DFT results

At the LAK on r2SCAN geometries level, an H atom (neighbours Ga at 1.57 Å (which has 3 O), Zn at 1.72 Å (3 O); nearest O at 2.48 and 2.59 Å) at an O vacancy holding one H (charge -1; as H on metal; the missing O was bonded to 1 In, 1 Ga and 1 Zn; nearest metals In at 1.7 Å, In at 2.0 Å, In at 2.3 Å, Zn at 2.3 Å and Zn at 3.7 Å) in amorphous oxide with a metal composition of In:Ga:Zn = 5:1:6 (remark: such values missed their lab check, which had only other elements; a learned potential made the glass; the structure isn't a minimum in HSE06; metals trap two of the electrons, and in HSE06 such forms are almost never as stable as charge +1) shows a ²H C_Q of 0.098 MHz and a quadrupole asymmetry parameter η of 0.15. At the HSE06 on r2SCAN+rVV10 geometries level, the (11-20) 180° domain wall in wurtzite GaN (armchair IDB, ε11 = ε22 = -3% (3 = polar axis)) (remark: not checked against measurements) shows a domain wall energy per unit area of 430.6 mJ/m² and a domain-wall motion barrier per unit wall area of 403.2 mJ/m². At the r2SCAN+rVV10 level, the reaction Si-N + NH3 → Si-NH2 + H-N of one molecule with one Si-N bond in a-SiCN:H with 39 at.% H (modeled as Si36N22C28H54) (at one 1.77 Å bond picked for a low transition state, with the attacked Si bonded to 3 N and 1 C, and the leaving N to 3 Si at angles of 118° and 122° to the bond, with the molecule beside it, before it reacts) (remark: the glass is a bond-switching model) shows a Si–N distance (attacked atom to leaving atom) of 1.77 angstrom, a distance from the molecule-derived N to the attacked Si site of 5.04 angstrom, a d(N_molecule–H_transferred) of 1.02 angstrom and a N···H distance (leaving atom to transferred atom) of 5.37 angstrom. According to RPBE//r2SCAN+rVV10, the reaction ZrCl4 → ZrCl3* + Cl* (dissociative adsorption) on bare Si(100), with buckled dimers (p(2×2)) (1.18 nm² surface cell) (remark: r2SCAN+rVV10 missed its lab check on barriers; a higher saddle may lie on the way; the saddle covers only a later part of the step) has an E_act (adsorbed reactants → TS) of -0.17 eV, a relative energy of the TS (separated reactants = 0) of -0.63 eV, a reverse barrier of 0.04 eV and an overall Ea (max. rise from any state to a later state) of 0.00 eV. According to scalar-relativistic LDA, a single gas-phase pair of neutral Cr and Rb atoms (pair energy minus the sum of the isolated-atom energies, lowest state found) (remark: not checked against measurements) has a potential energy of interaction with the atoms 0.25 Å apart of 9261.3 eV, a potential energy of interaction with the atoms 0.3 Å apart of 6101.8 eV, a potential energy of interaction with the atoms 0.35 Å apart of 4156.4 eV, a potential energy of interaction with the atoms 0.4 Å apart of 2839.3 eV, a potential energy of interaction with the atoms 0.45 Å apart of 2011.5 eV and a potential energy of interaction with the atoms 0.5 Å apart of 1475.1 eV. According to B3LYP-D4/C-PCM, the Si(OH)F2-OSiH3 + OH⁻ + N(CH3)4⁺ reaction (aqueous, Si-O cleavage, SiO2 cluster model) (with 3 extra water molecules treated explicitly, 1 mol L⁻¹ preassembled etchant, via an associative pathway) (remark: this method missed its lab check) has a Gibbs free energy increase at 25 °C between the two points that define the ωB97M-V barrier of 56.4 kJ/mol. According to harmonic free energies on rev-vdW-DF2, an atomic oxygen overlayer on the silicon-terminated (210) face of HfSi (unit cell with b < c < a) (1.07 nm² surface supercell) (remark: not checked against measurements; rough, and ignores reactions; a lower bound, as no denser layer was counted) has an equilibrium surface density of the adlayer, 200 °C, 10 Pa O2 of 15.0 per nm², an equilibrium surface density of the adlayer, 300 °C, 10 Pa O2 of 15.0 per nm² and an equilibrium surface density of the adlayer, 400 °C, 10 Pa O2 of 15.0 per nm². According to transition-state theory on HSE06-D3(BJ)//r2SCAN+rVV10, the reaction O-H* + MoCl5 → O-MoCl4* + HCl at a full inhibitor layer of ethanol (bound by EtOH + OH* → C2H5O* + H2O; 5.9 per nm²), less one molecule per cell, on a-HfO2 slab with 6.7 surface OH per nm² (surface cell area 1.19 nm², p = 10 Pa) (remark: not checked against measurements; from a constrained structure, not a true saddle; one patch of a glass that a learned potential made; with estimated vibrations) has a log10 of the reaction probability per surface collision at 400 °C of -2.1. According to ωB97M(2) with measured sublimation enthalpies, the reaction 1/2 [Al(CH3)2Cl]2(g) + 1/3 [CuCl]3(g) → Cu(s) + Al(CH3)Cl2(g) + CH3(g) (remark: the same calculation in ωB97M-V missed its lab check) has a heat of reaction at 298 K (ΔH) of 1.49 eV. According to ωB97X-D3(BJ), gaseous ZnMe(SH) (name: methyl(sulfanyl)zinc) has a ZPE of 1.212 eV, a minimum harmonic frequency ω_min of 52 1/cm and a largest harmonic wavenumber of 3146 1/cm. At the RPBE on rescaled r2SCAN geometries level, an excess oxygen atom in a-Ta4N5 (single-cell value, strongest binding site, Ta neighbor distances 2.09/2.10/2.19 Å, w/o ZPE) (remark: not checked against measurements; a learned potential made the glass) shows a ΔE_sol per atom from triplet O2(g) at the lowest-energy site of -3.27 eV. At the optB88-vdW//rev-vdW-DF2 level, MoO2Cl2 on Cl/Mo(110) at an Cl precoverage of 8.0 atoms/nm² (1.12 nm² surface supercell) (remark: a rough estimate, and no saddle; the path's top lies elsewhere) shows a penetration energy of the molecule through the preadsorbed layer vs. gas phase of -0.11 eV. At the r2SCAN-D4//PBE0-D3(BJ) level, the gas-phase reaction BH3(PMe3) → BH3 + PMe3 (remark: this method missed its lab check) shows a BDE at 298 K of 184.7 kJ/mol. At the ωB97X-D3(BJ) level, the exit-channel complex of the gas-phase Rh(CH2CHCH2)3 + SiH2Cl2 → RhH(CH2CHCH2)2 + SiHCl2CH2CHCH2 ligand exchange (spin-zero state) shows a ΔS with respect to the free reactants at 298 K and 1 bar of -164.2 J/(mol K), a Rh–Si bond length (additional bond between the reactants) of 2.33 angstrom, a Rh–Si Mayer BO (additional inter-reactant bond) of 0.62, a Rh–H bond length (additional bond between the reactants) of 1.61 angstrom, a Rh–H Mayer BO (additional inter-reactant bond) of 0.50 and a sum of Hirshfeld charges on the atoms of the first reactant of 0.16 e. At the HSE06-D3(BJ)//r2SCAN+rVV10 level, the reaction Zn* + 2 F* + Al(CH3)3(g) → ZnF(CH3)(g) + AlF(CH3)2(g) at the added Zn atom (originally bonded to 5 F) on ZnF2(110) carrying one additional ZnF2 formula unit (surface unit cell of 1.65 nm²) (remark: r2SCAN+rVV10 missed its lab check on which materials etch) shows an overall reaction energy, normalised to the number of atoms removed of 0.67 eV. At the r2SCAN+rVV10 level, one triplet O2 molecule in borophosphosilicate glass with three B and two P to 14 Si (modelled as Si28B6P4O75) (at one cell's bottleneck, in a ring of 9 Si, 2 B and 11 O atoms, centred 2.05 Å from the nearest atom of the undisturbed glass, closest contact O to B 2.48 Å, at the transition state) (remark: the glass is a bond-switching model; the search can miss sites where the gas takes an electron or reacts) shows a Bader charge q_mol of the molecule of -0.05 e, a spin population on the molecule normalised to that of the free molecule of 0.98, an intramolecular bond distance of 1.226 angstrom, a largest atomic displacement u_max (glass atoms only) of 0.77 angstrom and a glass strain energy of 0.50 eV. According to HSE06-D3(BJ) on r2SCAN+rVV10 geometries, an AbC BaC-stacked antiparallel heterobilayer of HfSe2 on ZrSe2 (atomic planes listed from the bottom, A/B/C for anions, layers strained to share one in-plane unit cell) (remark: not checked against measurements) has an out-of-plane potential difference (top minus bottom, in vacuum) of -34.0 mV. According to r²SCAN, polar Pca2₁ ZrO2 containing Zn on 9.38% of cation sites together with compensating O-site vacancies on 4.69% of O sites (0 GPa, one Zr29Zn3O61 quasirandom supercell, lowest of the unconstrained ferroelectric switching paths found, 32 formula units) (remark: not checked against measurements) has a polarization reversal barrier of 47.8 meV per formula unit. According to rev-vdW-DF2, atomic H adsorbed on Ir(211) precovered with 5.5 H per nm² (1.82 nm² cell) (remark: this method missed its lab check on clean surfaces; the clean surface's cell may differ in width) has an adsorption energy relative to that on the clean surface (positive = destabilized) of 0.33 eV. At the scalar-relativistic CCSD(T) level, a single gas-phase pair of neutral Rh and Ir atoms (lowest state found, impact parameter b = 0, vs. Ecm) (remark: not checked against measurements; lacks spin-orbit coupling, which matters here) shows a distance of closest approach r0 at E = 1 eV of 1.793 angstrom, a distance of closest approach r0 at E = 3 eV of 1.726 angstrom, a distance of closest approach r0 at E = 10 eV of 1.593 angstrom, a distance of closest approach r0 at E = 30 eV of 1.409 angstrom and a distance of closest approach r0 at E = 100 eV of 1.178 angstrom. At the CCSD(T)//ωB97X-D3(BJ) level, gaseous Te(OMe)2 (name: dimethoxotellurium) (remark: not checked against measurements) shows a vertical ionization potential of 8.24 eV, an AIE of 7.97 eV, an AEA of 1.09 eV and an anion vertical electron detachment energy (VEDE) of 2.69 eV. According to transition-state theory on HSE06-D3(BJ)//r2SCAN+rVV10, the reaction O-H* + Ru(EtCp)2 → O-Ru(EtCp)* + EtCpH (Ru(EtCp)2 = bis(ethylcyclopentadienyl)ruthenium) at a full inhibitor layer of bis(dimethylamino)dimethylsilane (bound by SiMe2(NMe2)2 + H* → SiC4H12N* + C2H7N; 3.1 per nm²), less one molecule per cell, on amorphous Ta2O5 with 4.7 OH per nm² (1.27 nm² cell, gas at 10 Pa) (remark: not checked against measurements; no saddle was found; one patch of a glass that a learned potential made; the products lie above the transition state; the slab has a lower form; with estimated vibrations) has a log10 of the reaction probability per surface collision at 250 °C of -18.6. At the rev-vdW-DF2 level, an adlayer of Al(CH3) on Al-terminated RuAl(100) (1.07 nm² cell) (remark: not checked against measurements) shows an average formation energy per adsorbate at a coverage of 0.9 nm⁻², relative to bulk Al and gas-phase CH4 and H2 of 1.08 eV, an average formation energy per adsorbate at a coverage of 4.7 nm⁻², relative to bulk Al and gas-phase CH4 and H2 of 0.25 eV, an average formation energy per adsorbate at a coverage of 6.5 nm⁻², relative to bulk Al and gas-phase CH4 and H2 of 0.24 eV, an average formation energy per adsorbate at a coverage of 8.4 nm⁻², relative to bulk Al and gas-phase CH4 and H2 of 0.39 eV and an average formation energy per adsorbate at a coverage of 9.3 nm⁻², relative to bulk Al and gas-phase CH4 and H2 of 0.48 eV. According to rev-vdW-DF2//r2SCAN+rVV10, acetylacetone (enol) adsorbed on α-quartz SiO2(0001) with 9.7 geminal silanols per nm² (molecularly adsorbed at 0.70 per nm²) (remark: the same calculation in r2SCAN+rVV10 missed its lab check) has an electronic adsorption energy ΔE_ads, exothermic negative of -0.60 eV. At the transition-state theory with Eckart tunneling on r2SCAN-D4//ωB97X-D3(BJ) level, the gas-phase reaction SiCl(CH3)3 + Si(NH2)4 → Si(CH3)3(NHSi(NH2)3) + HCl (second reactant: a molecular model of an amino group; surface modeled: silicon nitride) (remark: not checked against measurements) shows a log10(k∞/cm³ molecule⁻¹ s⁻¹) at 100 °C of -26.0, a log10(k∞/cm³ molecule⁻¹ s⁻¹) at 200 °C of -23.8, a log10(k∞/cm³ molecule⁻¹ s⁻¹) at 300 °C of -22.3 and a log10(k∞/cm³ molecule⁻¹ s⁻¹) at 400 °C of -21.3. At the HSE06 level, a substitutional vanadium impurity at the indium site in ZnInGaO4 (indium gallium zinc oxide) in R3m, rhombohedral (remark: this method missed its lab check) shows a maximum stable charge state, q_max of 2 e and a lowest stable net charge of 0.00 e. According to PBE0-D3(BJ)/SMD//B3LYP-D4, the aqueous cleavage of the Si-O bond of SiF3-OH by OH⁻ (extra explicit waters: 3, etchant: 1 M, mechanism: associative) (remark: this method missed its lab check) has a G_rel of the 3rd intermediate (adduct, T = 25 °C, zero at isolated reactants) of -29.5 kJ/mol, a relative Gibbs energy of TS4 (Si-O bond breaking, 25 °C, separated reactants set to zero) of -28.2 kJ/mol and a ΔGPC relative to isolated reactants (T = 25 °C) of -69.5 kJ/mol. According to harmonic transition-state theory on r2SCAN+rVV10//rev-vdW-DF2, the dissociation of adsorbed Si3H8 into adsorbed SiH3SiH2SiH2 and H on the Co/Si-terminated CoSi(100) surface (remark: the same calculation in rev-vdW-DF2 missed its lab check on barriers; an adsorbate has partly split; it probably has a faster way to split; no saddle was found on the path; the slab's lower magnetic state isn't used) has a log10(k1/s⁻¹), forward step, T = 200 °C of 10.2, a log10(k1/s⁻¹), forward step, T = 300 °C of 10.9, a log10(k1/s⁻¹), forward step, T = 400 °C of 11.4 and a log10 of the reverse rate coefficient in s⁻¹ per surface site at 300 °C, for unit coverages of the reacting species of 7.5. According to HSE06 on r2SCAN geometries, an In atom (neighbours O at 2.05, 2.05, 2.08 and 2.25 Å; nearest metal Ga at 3.03 Å; 1.97 Å from the defect) with the most spin in its sphere at an O vacancy (charge +1; the missing O was bonded to 3 In; nearest metals In at 2.0 Å, In at 2.0 Å, In at 2.4 Å, Ga at 3.2 Å and In at 3.5 Å) in In-Ga-O in the amorphous phase (In:Ga at. ratio 1:1) (remark: not checked against measurements; a learned potential made the glass; this method's Ga and In couplings were 30 to 70% too small in two measured radicals; the isotropic part lacks core polarization; this form is never the stable one in HSE06) has a ¹¹⁵In Fermi contact hyperfine coupling of 2042 MHz, a ¹¹⁵In HFCC (smallest-magnitude principal component) of 1980 MHz, a principal value of A(¹¹⁵In) with the second-largest magnitude of 1985 MHz and a principal value of A(¹¹⁵In) with the largest magnitude of 2159 MHz. According to ωB97M-V//ωB97X-D3(BJ), gaseous Zr(SH)2 (name: bis(sulfanyl)zirconium) (remark: a ground state's spin is unsure) has a GS spin multiplicity of 3. At the r2SCAN ΔSCF on r2SCAN+rVV10 geometries level, a Co atom (bonded to 7 C) of intact adsorbed CoCp(CO)2 on amorphous Al2O3 with a surface fluorine density of 7.2 nm⁻² (surface concentration Γ = 0.90 nm⁻²) (remark: its lab check passed, but had no case like this; one small patch, and a learned potential made the glass; the surface is metastable, as it has a lower form; its calibration, in a metal, may not carry over; a bond of the surface opens; less sure for a transition metal in a compound) shows a BE(Co 2p3/2) relative to E_vac of the surface prior to adsorption (single-line experimental calibration) of 787.30 eV. According to PBEsol, a C11b MoSi2 bicrystal with Zn-for-Mo substitution at its (112)[1-10] symmetric tilt boundary (solute coverage 1.22 atoms/nm²) (remark: not checked against measurements) has a segregation energy relative to the equivalent site in bulk MoSi2 (negative if bound), most stable site of -0.98 eV.